First-principles data

Within r²SCAN, LaPdAlN in P4/nmm, tetragonal is found to have an imaginary part of the interband dielectric function at 0.5 eV of 16, an imaginary part of the interband dielectric function at 0.75 eV of 7.8, an imaginary part of the interband dielectric function at 1 eV of 8.7, an imaginary part of the interband dielectric function at 1.25 eV of 7.2, an imaginary part of the interband dielectric function at 1.5 eV of 7.6 and an imaginary part of the interband dielectric function at 2 eV of 5.5.
Ba2Pd6SiSb in R-3m, rhombohedral was studied in r²SCAN, where its imaginary part of the interband dielectric function at 3 eV equals 9.7 and its imaginary part of the interband dielectric function at 5 eV equals 4.9.
W3Cr2 in P4/mmm, tetragonal was studied in r²SCAN, where its imaginary part of the interband dielectric function at 3 eV equals 25 and its imaginary part of the interband dielectric function at 5 eV equals 22.
Zr6RhSb2 in P-62m, hexagonal was studied in r²SCAN, where its imaginary part of the interband dielectric function at 3 eV equals 13 and its imaginary part of the interband dielectric function at 5 eV equals 11.
Ca3Pd7Al2 in R-3m, rhombohedral was studied in r²SCAN, where its imaginary part of the interband dielectric function at 0.5 eV equals 79, its imaginary part of the interband dielectric function at 0.75 eV equals 71, its imaginary part of the interband dielectric function at 1 eV equals 36, its imaginary part of the interband dielectric function at 1.25 eV equals 29, its imaginary part of the interband dielectric function at 1.5 eV equals 22 and its imaginary part of the interband dielectric function at 2 eV equals 14.
Within r²SCAN, Y2Pd3ZnGa4 in P-4m2, tetragonal is found to have an imaginary part of the interband dielectric function at 0.5 eV of 88, an imaginary part of the interband dielectric function at 0.75 eV of 47, an imaginary part of the interband dielectric function at 1 eV of 32, an imaginary part of the interband dielectric function at 1.25 eV of 22, an imaginary part of the interband dielectric function at 1.5 eV of 15 and an imaginary part of the interband dielectric function at 2 eV of 9.4.
YScIr2 in Fm-3m, cubic was studied in r²SCAN, where its imaginary part of the interband dielectric function at 0.5 eV equals 132, its imaginary part of the interband dielectric function at 0.75 eV equals 88, its imaginary part of the interband dielectric function at 1 eV equals 46, its imaginary part of the interband dielectric function at 1.25 eV equals 30, its imaginary part of the interband dielectric function at 1.5 eV equals 19 and its imaginary part of the interband dielectric function at 2 eV equals 9.7.
Within r²SCAN, Ca2MgIr3Si4 in P-4m2, tetragonal is found to have an imaginary part of the interband dielectric function at 0.5 eV of 85, an imaginary part of the interband dielectric function at 0.75 eV of 59, an imaginary part of the interband dielectric function at 1 eV of 46, an imaginary part of the interband dielectric function at 1.25 eV of 31, an imaginary part of the interband dielectric function at 1.5 eV of 23 and an imaginary part of the interband dielectric function at 2 eV of 9.9.
Within r²SCAN, La3CrC3 in Cmcm is found to have an imaginary part of the interband dielectric function at 3 eV of 12 and an imaginary part of the interband dielectric function at 5 eV of 7.3.
LaAs2P3 in P2_1/m, monoclinic was studied in r²SCAN, where its imaginary part of the interband dielectric function at 0.5 eV equals 0.49, its imaginary part of the interband dielectric function at 0.75 eV equals 0.98, its imaginary part of the interband dielectric function at 1 eV equals 1.6, its imaginary part of the interband dielectric function at 1.25 eV equals 2.9, its imaginary part of the interband dielectric function at 1.5 eV equals 4.8 and its imaginary part of the interband dielectric function at 2 eV equals 10.
Within r²SCAN, Sc6MoAs2 in P-62m is found to have an imaginary part of the interband dielectric function at 0.5 eV of 46, an imaginary part of the interband dielectric function at 0.75 eV of 35, an imaginary part of the interband dielectric function at 1 eV of 22, an imaginary part of the interband dielectric function at 1.25 eV of 25, an imaginary part of the interband dielectric function at 1.5 eV of 25 and an imaginary part of the interband dielectric function at 2 eV of 21.
Within r²SCAN, FeRh4Zn2Si in P4/mmm, tetragonal is found to have an imaginary part of the interband dielectric function at 3 eV of 18 and an imaginary part of the interband dielectric function at 5 eV of 6.5.